Simulation summary

Q: What does r²SCAN give for Y substituting for Ba in BaSr3O4 (Cmmm) (1 in 4)?
A: The calculated largest spacing between adjacent energy levels near the Fermi level is 3.292 eV and the calculated E_gap (HOMO-LUMO) is 0.000 eV.

Task: estimate the TM result for a neutral vacancy on the tin sublattice in a sheet of tin titanium oxide SnTiO3 (30-atom supercell).
Answer: calculated largest spacing between adjacent energy levels near the Fermi level 2.342 eV and calculated E_gap (HOMO-LUMO) 2.342 eV

Q: What does HSE give for bismuth on the tin site in Mg2Sn2PAs3 (C2, no. 5) (1 of 8 replaced)?
A: The calculated largest spacing between adjacent energy levels near the Fermi level is 0.538 eV and the calculated E_gap (HOMO-LUMO) is 0.000 eV.

Q: What does r²SCAN give for S substituting for Br (site 2 of 3) in CsRbLi2Br4 (Amm2) (1 in 16)?
A: The calculated largest spacing between adjacent energy levels near the Fermi level is 3.391 eV and the calculated E_gap (HOMO-LUMO) is 1.138 eV.

Q: What does HSE give for chlorine on the selenium site (site 3 of 5) in Pb2Sn4SSe5 (P1, no. 1) (1 of 10 replaced)?
A: The calculated largest spacing between adjacent energy levels near the Fermi level is 0.620 eV and the calculated E_gap (HOMO-LUMO) is 0.000 eV.

Q: What does HSE give for Li2Nb2Se3S (P3m1, no. 156)?
A: The calculated largest spacing between adjacent energy levels near the Fermi level is 1.022 eV and the calculated E_gap (HOMO-LUMO) is 1.022 eV.

Q: What does vdW-DF-C09 give for chlorine on the tellurium site in Cu2ZnGeTe4 (I-4, no. 82) (1 of 16 replaced)?
A: The calculated largest spacing between adjacent energy levels near the Fermi level is 0.458 eV and the calculated E_gap (HOMO-LUMO) is 0.000 eV.

Task: estimate the DSH result for antifluorite Mg2Ge (Fm-3m, no. 225).
Answer: calculated largest spacing between adjacent energy levels near the Fermi level 0.511 eV and calculated E_gap (HOMO-LUMO) 0.511 eV
When it is measured, the band gap is 0.55 eV (cubic).